SrGaSbO [R3m, no. 160] by r²SCAN -> density 5.16 g/cm³, cohesive energy 4.16 eV/atom
PbHf2N3 [R-3m] by r2SCAN+rVV10, from the optical spectrum -> plasma energy of the free electrons 3.95 eV